First-principles data

TlAlPAs [Cc]
functional: PET-OMat-S (machine-learned potential)
energy of formation: -0.19 eV per atom

double perovskite Ba2ScNbO6 [Fm-3m]
functional: GAM
volume: 14.5 Å³ per atom

Sc3AsS2Se4 [Cm]
functional: HSE06+D3(BJ)
calculated band gap: 1.34 eV

In2Al3P2Sb3 [R3m], at 2 GPa
functional: PET-OMat-S (machine-learned potential)
remark: without LO-TO splitting
top optical phonon: 433 cm⁻¹

Mg-Sc-Pt-Zn compound MgScPtZn [F-43m]
functional: HISS
lowest optical phonon at the zone centre (negative if imaginary): 85.11 cm⁻¹

ordered Mg0.25Cd0.75Se [P-43m], on the lattice of MgCd3S4
functional: PBEsol+D3(BJ)
calculated smallest direct gap: 1.520 eV

Al4PAs3 [R3m]
functional: PBEsol
mean electron mass: 0.32 electron masses

B4PAsSb2 [R3m], +1% uniaxial strain along [11-20], other dimensions held
functional: optB88-vdW
calculated band gap: 0.62 eV